According to r2SCAN, Ac1 O3 Pd1 Rb1 (space group C2/m, no. 12) has a G of 37.9 GPa, a tensile modulus of 96.7 GPa, a Poisson ratio (ν) of 0.28, a density ρ of 7.26 g/cm^3, a hydrostatic bulk modulus of 65.3 GPa and an AU of 1.3.